Calculations on an O atom (bonded to 1 In and 3 Zn; 2.77 Å from the defect) at an O vacancy holding two H (charge 0; as one H on metal and a hydroxyl; the missing O was bonded to 3 In; nearest metals In at 2.0 Å, In at 2.1 Å, In at 2.3 Å, Zn at 3.0 Å and Zn at 3.2 Å) in non-crystalline InGaZnO4 with LAK on r2SCAN geometries (remark: such values missed their lab check; a learned potential made the glass; it may ionize in a larger cell; includes a lasting rearrangement of the glass) yield a ¹⁷O NMR quadrupolar coupling parameter C_Q of -1.28 MHz.